First-principles data

Task: estimate the DFT-r2SCAN result for Hf3TiN (Pm-3m).
Answer: N(E_F) with SOC 0.52 per eV per atom and SOC-corrected cohesive energy 6.28 eV per atom

Q: What does DFT-r2SCAN give for scandium hafnium rhodium silicide (Sc2HfRh3Si3) (Amm2)?
A: The N(E_F) with SOC is 0.48 per eV per atom and the SOC-corrected cohesive energy is 5.99 eV per atom.

Q: What does DFT-r2SCAN give for the Co-Ni-Pt compound Co2Ni3Pt3 (Pmmm)?
A: The N(E_F) with SOC is 0.86 per eV per atom and the SOC-corrected cohesive energy is 4.90 eV per atom.

Q: What does DFT-r2SCAN give for manganese indium tin carbide (Mn4InSnC2) (P-6m2)?
A: The N(E_F) with SOC is 0.38 per eV per atom.

Task: estimate the DFT-r2SCAN result for the La-Ag-Sn compound La3AgSn3 (C2/m).
Answer: N(E_F) with SOC 0.46 per eV per atom

Q: What does DFT-r2SCAN give for the Y-Ir-Cu compound Y3IrCu3 (C2/m)?
A: The N(E_F) with SOC is 0.60 per eV per atom and the SOC-corrected cohesive energy is 4.71 eV per atom.

Q: What does DFT-r2SCAN give for the Fe-Pd-Au compound Fe4Pd5Au (P4/mmm)?
A: The N(E_F) with SOC is 0.65 per eV per atom.

Task: estimate the DFT-r2SCAN result for the Ba-Pd-Bi compound Ba12Pd6Bi (Im-3).
Answer: N(E_F) with SOC 0.64 per eV per atom

Q: What does DFT-r2SCAN give for the Ta-V-Rh compound Ta2VRh5 (Pbam)?
A: The N(E_F) with SOC is 0.47 per eV per atom and the SOC-corrected cohesive energy is 6.32 eV per atom.

Task: estimate the DFT-r2SCAN result for the Ba-Pt-Ag-Au compound Ba6PtAgAu2 (R3).
Answer: N(E_F) with SOC 0.65 per eV per atom

Q: What does DFT-r2SCAN give for the Fe-Ni-Ir compound FeNiIr (Imm2)?
A: The N(E_F) with SOC is 0.94 per eV per atom and the SOC-corrected cohesive energy is 5.23 eV per atom.

Q: What does DFT-r2SCAN give for Zr5Sb3 (Pnma)?
A: The N(E_F) with SOC is 0.57 per eV per atom.

Task: estimate the DFT-r2SCAN result for the Ni-Au-Al compound NiAuAl2 (P4/mmm).
Answer: N(E_F) with SOC 0.23 per eV per atom

Q: What does r2SCAN+rVV10 give for HfTi2Te4 (C2/m)?
A: The N(E_F) with SOC is 0.41 per eV per atom.

Task: estimate the DFT-r2SCAN result for calcium tantalum niobium nitride (Ca3TaNb2N6) (C2/m).
Answer: N(E_F) with SOC 0.38 per eV per atom and SOC-corrected cohesive energy 6.00 eV per atom

Q: What does DFT-r2SCAN give for V5W4Rh (P4/mmm)?
A: The N(E_F) with SOC is 0.65 per eV per atom and the SOC-corrected cohesive energy is 6.02 eV per atom.